Task: estimate the r2SCAN+rVV10 result for ordered Ba0.5Sr0.5I2 (No. 74).
Answer: density 4.21 g/cm³, energy above competing phases 69 meV/atom and cohesive energy 3.62 eV/atom

Task: estimate the r2SCAN+rVV10 result for the (010) SnHgAg2Te2Se2 surface (No. 1).
Answer: surface energy 0.36 J/m2

Q: What does DFT-r2SCAN give for IrZnCa2O6 (No. 14)?
A: The calculated band gap is 0.63 eV.

Task: estimate the DFT-r2SCAN result for Pd13Te3 (No. 227).
Answer: bulk modulus 148 GPa